| Crystal | Space group | Functional | Result |
|---|---|---|---|
| orthorhombic Ca₃La₃Au₄ | Amm2 | DFT-r2SCAN | Fermi-level density of states g(EF) in the presence of SOC 0.88 per eV per atom |
| Ba2MgBi2 | Ibam | r2SCAN+rVV10 | G 15.8 GPa; elastic modulus (E) 40.5 GPa; Poisson ratio (ν) 0.29; density ρ 6.08 g/cm³; bulk modulus under hydrostatic loading 31.5 GPa; elastic anisotropy index Aᵁ 0.37 |
| rhombohedral ErAl₃ | R-3m | DFT-r2SCAN | E_form -0.46 eV per atom |
| MgNiRh2 | I-4m2 | DFT-HSE06 | calculated energy band gap 0.00 eV |